Calculated properties

When ZnHgMgTe₃ in Imm2, #44 is calculated with MACE-MPA-0 (machine-learned potential), the V/N is 33.8 Å³/atom.
We ran PBE on Al₃In₃Sb₃PAs₂ in Cm, #8 and found that its V/N is 29.2 Å³/atom.
When HfTiO4 in I-4m2 is calculated with MACE-MPA-0 (machine-learned potential), the V/N is 13.0 Å³/atom.
We ran PBE on Hf₅CP₄ in I4/m, #87 and found that its V/N is 17.0 Å³/atom.